formula  space group  system  method  remark  result
β-gallium sesquioxide  C2/m, no. 12  Ga-site As, q = +2 defects on Ga(oct) sites at 1E20/cm³, excl. free-carrier scattering  PBEsol (partly with r2SCAN force constants) + T-matrix and Boltzmann transport  the same calculation in r2SCAN missed its lab check on dopants that give free carriers; the longest shear waves are probably too slow  mean inverse phonon lifetime at 1 THz from the defect mass difference alone 0.00052 ns⁻¹
4H-carborundum  -  C-site Ge, 4H polytype, carbon h site, +1 charge state with 1 unpaired spin, defect density 1e20 cm⁻³, without electron-phonon scattering  r2SCAN + T-matrix and Boltzmann transport  this method missed its lab check on dopants that give free carriers; leaves out scattering by the defect's spin or reorientation; rough, as its electronic state depends on the k-points  mean inverse phonon lifetime at 2 THz from the defect mass difference alone 0.38 ns⁻¹; mean inverse phonon lifetime at 3 THz from the defect mass difference alone 2.4 ns⁻¹; mean inverse phonon lifetime at 4 THz from the defect mass difference alone 11 ns⁻¹; mean inverse phonon lifetime at 6 THz from the defect mass difference alone 180 ns⁻¹; mean inverse phonon lifetime at 8 THz from the defect mass difference alone 120 ns⁻¹; mean inverse phonon lifetime at 12 THz from the defect mass difference alone 62 ns⁻¹
diamond cubic Si  Fd-3m  B on Si's site, charge -1, no free-carrier scattering, 1e20 defects/cm³  HSE06 (partly with r2SCAN force constants) + T-matrix and Boltzmann transport  the same calculation in r2SCAN missed its lab check on dopants that give free carriers  mean inverse phonon lifetime at 1 THz from the defect mass difference alone 0.0095 ns⁻¹; mean inverse phonon lifetime at 1.5 THz from the defect mass difference alone 0.049 ns⁻¹; mean inverse phonon lifetime at 2 THz from the defect mass difference alone 0.16 ns⁻¹; mean inverse phonon lifetime at 3 THz from the defect mass difference alone 1.1 ns⁻¹; mean inverse phonon lifetime at 4 THz from the defect mass difference alone 6.2 ns⁻¹; mean inverse phonon lifetime at 6 THz from the defect mass difference alone 25 ns⁻¹
corundum (aluminum(III) oxide)  -  O-site Se, uncharged defects, concentration 1×10^20 cm^-3  r2SCAN + T-matrix and Boltzmann transport  this method missed its lab check  mean inverse phonon lifetime at 2 THz from the defect mass difference alone 0.45 ns⁻¹; mean inverse phonon lifetime at 3 THz from the defect mass difference alone 3.2 ns⁻¹; mean inverse phonon lifetime at 4 THz from the defect mass difference alone 18 ns⁻¹; mean inverse phonon lifetime at 6 THz from the defect mass difference alone 140 ns⁻¹; mean inverse phonon lifetime at 8 THz from the defect mass difference alone 71 ns⁻¹; mean inverse phonon lifetime at 12 THz from the defect mass difference alone 30 ns⁻¹